Computed values

compound & space group & case & method & remark & surface energy per unit area [J m⁻²] \\
\hline
(110)-oriented cubic GeLi$_2$Zn surface & F-43m & 10.8 Å thick & PBE+D3(BJ) & doubtful: it includes the strain energy of another functional's geometry & 1.09 \\